DFT results

| Formula | Case | Functional | Remark | Activation barrier from the separately adsorbed reactants [eV] |
|---|---|---|---|---|
| Ir(CH2CHCH2)(CO)3* + O* → Ir(CH2CCH2)(CO)3* + OH* over Ir(111) at an O precoverage of 7.4 per nm² | 1.61 nm² of surface per periodic cell | RPBE//rev-vdW-DF2 | a ligand is bound by another atom than usual; an adsorbed state may be short-lived; the barrier may be far too high, as the path may not begin at the reactant's lowest pose | 1.65 |